Simulation summary

diamond (C), Fe interstitial defect (Fe_i), at the lowest point of the migration energy curve | hybrid DFT (HSE06) (remark: a rival form or path lies close; the same calculation in r2SCAN missed its lab check) | algebraically smallest eigenvalue of Pij, the elastic dipole tensor, in the 0 charge state (positive if the crystal expands): 19.7 eV | middle principal value of the elastic dipole tensor Pij at q = 0 (positive = expands the crystal): 39.3 eV | maximum eigenvalue of the elastic dipole tensor Pij for q = 0 (positive = expansive): 73.7 eV
Mo adatom on pseudomorphic 2 ML Pd/Ru(0001) | r2SCAN+rVV10 (remark: functionals disagree on its spin; the added element's arrangement is assumed) | nearest-neighbor Pd distance at the lowest-energy site: 2.48 angstrom | adsorption height at the most stable site, measured from the clean surface's topmost atom: 1.89 angstrom | net atomic charge from Bader analysis at the most stable site: 0.77 e | adatom spin moment magnitude (Hirshfeld) at the preferred adsorption site: 3.07 Bohr magnetons | energy of the hcp hollow relative to the fcc hollow: -0.018 eV
bare monoclinic HfO2(001), ordered monolayer of the carboxylic acid C12H24O2 (R-COOH → RCOO* + H*, R = undecyl, H* on a surface anion), 2.53 molecules per nm², 2 per cell | rev-vdW-DF2 (remark: this kind of calculation missed its lab check; such changes were mostly too negative; includes a rearrangement of the surface) | WF shift vs. uncoated substrate (flat-band vacuum-level step): -1.74 eV
monoclinic (P21/c) ZrO2 with Sr on 3.12% of the cation sites and compensating vacancies on 1.56% of the O sites, clamped to the polar phase's (001) plane at -2% biaxial strain, in its own lowest orientation, one quasi-random Zr31SrO63 cell | r2SCAN+rVV10 (remark: not checked against measurements) | energy relative to the polar orthorhombic Pca2_1 film: -12.8 meV per formula unit
the aqueous equilibrium [MoO2(OH)(H2O)3]⁺ ⇌ [MoO2(OH)2(H2O)] + H2O + H⁺ | ωB97M-V/SMD//B3LYP-D4 with 12 explicit outer waters plus a DLPNO-CCSD(T) correction found without them (remark: the same calculation in ωB97M-V/SMD missed its lab check; the method's mean absolute error on like measurements is 1.9 log units) | −log₁₀ Ka (T = 25 °C): 6.1
the gas-phase addition MoOCl3 + SiH4 → Mo(SiH3)(OH)Cl3 | ωB97M-V//ωB97X-D3(BJ) (remark: not checked against measurements) | activation enthalpy at 298 K relative to the separated reactants on the doublet surface: 148.9 kJ/mol
atomic H adsorbed on hydroxylated monoclinic ZrO2(-111), with 2.3 terminal OH, 2.3 bridging OH and 2.3 H2O per nm², coverage of 0.75 nm⁻² | rev-vdW-DF2//r2SCAN+rVV10 (remark: not checked against measurements) | adsorption energy, negative when adsorption is favourable: -0.90 eV | adsorption energy with respect to 1/2 H2(g): 1.53 eV
bare W(110) substrate, ordered monolayer of the sulfonic acid C6H6O3S (R-SO3H → RSO3* + ½ H2, R = phenyl), Γ = 3.54 molecules nm⁻², 1/cell | rev-vdW-DF2 (remark: this kind of calculation missed its lab check; such tilts were far too large) | chain tilt θt away from the perpendicular to the surface: 1 degrees
hydrolytic cleavage of Ge–H by liquid water in the Ge(SiH3)2F–H cluster representing SiGe, in neat water with 3 additional explicit waters, associative route | ωB97M-V/SMD//B3LYP-D4 (remark: this method missed its lab check; ωB97M-V's barriers for Ge and SiGe are far above those from measured etch rates) | ΔG‡(25 °C, largest rise from reactants or any earlier minimum): 135.5 kJ/mol | log10(k_Eyring/s⁻¹) per bond at 25 °C in pure water: -10.9
aniline adsorbed on bare Ir(111), coverage 0.98 per nm², intact | r2SCAN+rVV10 (remark: this method missed its lab check) | adsorption energy, negative when adsorption is favourable: -2.90 eV
reaction Mo((CH3)3CN)2(N(CH3)2)2* → Mo((CH3)3CN)(N(CH3)2)2* + (CH3)3CN* on Mo(321) | optB88-vdW//rev-vdW-DF2 (remark: this method puts whole depositions too far uphill) | reaction energy relative to isolated adsorbed species, without coadsorbate interactions: -2.00 eV
polar Pca2₁ Hf0.5Zr0.5O2 containing Sc on 6.25% of cation sites together with compensating O-site vacancies on 1.56% of O sites, ε = 0% (biaxial), (111) film, Hf15Zr15Sc2O63 SQS supercell, uniform P reversal, oxygen moving across the cation planes via a Pbcm structure | DFT (r2SCAN) (remark: not checked against measurements) | switching barrier Eb: 161.1 meV per formula unit | energy of the switched state relative to the initial state, with the dopant sites unchanged: 2.5 meV per formula unit | Ps along c (ΔP/2): 67.8 μC cm⁻²